Computed values

When monoclinic Sc2In3Ga3N8 [Cm] is calculated with r²SCAN, the computed widest gap near the Fermi level is 1.507 eV and the computed gap between filled and empty levels is 1.507 eV. We ran SCAN+rVV10 on monoclinic N5S5Cl [C2/c] and found that its computed widest gap near the Fermi level is 1.482 eV and its computed gap between filled and empty levels is 1.482 eV.